Within GGA-PBEsol, Hg3S2Se (C2/c) is found to have a volume of 24.7 Å³ per atom.